Simulation summary

aminated monoclinic HfO2(001), with 3.8 bridging NH2 and 3.8 bridging OH per nm², then modified (added HF: 0.9 per nm²), recoil ejection of Hf(NH3) from the surface, kick along the outward normal to the group Hf(NH3) as a whole, which has 5 Hf-O and 1 Hf-F bonds to the surface and whose Hf lies 2.72 Å below the highest atom, 1.06 nm² cell at 0 K, one trajectory after a recoil of 19.27 eV, the departing fragment being the kicked atoms with any ligands that hung on them, less any that have broken away
functional: r2SCAN molecular dynamics
remark: may be off, as the trajectory didn't conserve energy well
force opposing the fragment's departure at 412.73 fs: 0.12 eV/Å
force opposing the fragment's departure at 442.15 fs: -0.63 eV/Å

initially bare Al(111), then modified (added Cl: 3.6 per nm²), recoil ejection of Cl from the surface, kick along the outward normal to the Cl atom, which has 1 Cl-Al bond to the surface and is outermost, 0.83 nm² cell at 0 K, one trajectory after a recoil of 4.139 eV, the departing fragment being the kicked atoms with any ligands that hung on them, less any that have broken away
functional: r2SCAN molecular dynamics
force opposing the fragment's departure at 12.92 fs: 2.25 eV/Å
force opposing the fragment's departure at 24.31 fs: 2.37 eV/Å
force opposing the fragment's departure at 41.51 fs: 2.41 eV/Å
force opposing the fragment's departure at 88.75 fs: -4.79 eV/Å
force opposing the fragment's departure at 120.57 fs: 2.04 eV/Å

Si(111), with one H on each top Si atom, then modified (H replaced by Br: 5.2 per nm²), recoil ejection of SiBr from the surface, kick along the outward normal to the group SiBr as a whole, which has 3 Si-Si bonds to the surface and whose Si lies 2.23 Å below the highest atom, 1.15 nm² cell at 0 K, one trajectory after a recoil of 16.42 eV, the departing fragment being the kicked atoms with any ligands that hung on them, less any that have broken away
functional: r2SCAN molecular dynamics
force opposing the fragment's departure at 9.63 fs: 3.19 eV/Å
force opposing the fragment's departure at 19.78 fs: 4.51 eV/Å
force opposing the fragment's departure at 30.3 fs: 4.01 eV/Å
force opposing the fragment's departure at 41.35 fs: 2.55 eV/Å
force opposing the fragment's departure at 54.94 fs: 2.04 eV/Å
force opposing the fragment's departure at 67.28 fs: 2.03 eV/Å